First-principles data

| Compound | System | Method | Remark | Etch product desorption energy [eV] |
|---|---|---|---|---|
| AgCl(100) | reaction Ag(C2H5)* → Ag vacancy + Ag(C2H5)(g) at a top Ag atom (originally bonded to 4 Cl), 1.81 nm² cell | r²SCAN+rVV10 | not checked against measurements; a state may be metastable; the whole slab distorted, so it may not be the real surface | 2.60 |
| CaF2(111) | reaction Ca(py)* + 2 F* → Ca vacancy + CaF2(py)(g) (py = pyridine) at a top Ca atom (originally bonded to 7 F), in-plane supercell area: 1.52 nm2 | ωB97M-V//r²SCAN+rVV10 | not checked against measurements | 6.22 |
| fluorinated m-HfO2(-111), F areal density 18.3 × 10¹⁴ cm⁻² | reaction Hf(TMEDA)* + 4 F* → Hf vacancy + HfF4(TMEDA)(g) (TMEDA = tetramethylethylenediamine) at a top Hf atom (originally bonded to 6 F; already out on the surface, 6.3 Å from its lattice site), for a reconstructed variant of the surface, lateral cell area 1.31 nm² | HSE06-D3(BJ)//r²SCAN+rVV10 | not checked against measurements; the surface has many rebuilt forms, and lower ones may exist; the surface is metastable, as it has a lower form | 3.27 |
| fluorinated α-Al2O3 (0001) surface with an F coverage of 15.3 nm⁻² | reaction Al(NH2)2* + F* → Al vacancy + AlF(NH2)2(g) at a top Al atom (originally bonded to 3 O and 3 F), in-plane supercell area: 1.37 nm2 | ωB97M-V//r²SCAN+rVV10 | not checked against measurements; a state may be metastable | 4.89 |
| α-AlF3(01-12) with one added AlF3 unit | reaction Al(tfac)* + 2 F* → AlF2(tfac)(g) (tfac = trifluoroacetylacetonate) at the added Al atom (originally bonded to 5 F), 1.92 nm² cell | HSE06-D3(BJ)//r²SCAN+rVV10 | not checked against measurements; a state may be metastable | 2.58 |
| HfF4(100) plus one HfF4 unit | reaction Hf(Me2amd)2* + 2 F* → HfF2(Me2amd)2(g) (Me2amd = N,N'-dimethylacetamidinate) at the added Hf atom (originally bonded to 6 F), in-plane supercell area: 1.52 nm2 | RPBE//r²SCAN+rVV10 | not checked against measurements | 0.16 |
| (01-12) GaF3 at the fivefold site | reaction Ga(py)* + 3 F* → Ga vacancy + GaF3(py)(g) (py = pyridine) at a top Ga atom (originally bonded to 5 F), in-plane supercell area: 2.01 nm2 | RPBE//r²SCAN+rVV10 | not checked against measurements | 1.97 |
| SnF4(001) | reaction Sn(OH)4* → Sn vacancy + Sn(OH)4(g) at a top Sn atom (originally bonded to 6 F), 1.65 nm² cell | rev-vdW-DF2//r²SCAN+rVV10 | not checked against measurements; a state is an ion pair, not a neutral adsorbed molecule | 4.75 |
| CuCl(110) | reaction Cu(NMe2)* → Cu vacancy + Cu(NMe2)(g) at a top Cu atom (originally bonded to 3 Cl), in-plane supercell area: 1.60 nm2 | ωB97M-V//r²SCAN+rVV10 | not checked against measurements; the whole slab distorted, so it may not be the real surface | 3.31 |
| ScF3(100) at its sixfold site | reaction Sc(NMe2)2* + F* → Sc vacancy + ScF(NMe2)2(g) at a top Sc atom (originally bonded to 6 F), 1.62 nm² cell | r²SCAN+rVV10 | not checked against measurements; a state may be metastable; includes a rearrangement of the surface; the vacancy's form may be peculiar to r2SCAN+rVV10 | 4.73 |
| fluorinated bixbyite In2O3(111), with 3.4 F per nm² | reaction In(OiPr)3* → In vacancy + In(OiPr)3(g) at a top In atom (originally bonded to 3 O and 3 F), 1.78 nm² cell | HSE06-D3(BJ)//r²SCAN+rVV10 | not checked against measurements; a state may be metastable | 7.15 |
| beta-PbF2 (111) | reaction Pb(C2H5)2* → Pb vacancy + Pb(C2H5)2(g) at a top Pb atom (originally bonded to 7 F), in-plane supercell area: 1.35 nm2 | rev-vdW-DF2//r²SCAN+rVV10 | not checked against measurements; a state may be metastable; includes a rearrangement of the surface; may include a rearrangement of the surface; the vacancy's form may be peculiar to r2SCAN+rVV10 | 1.35 |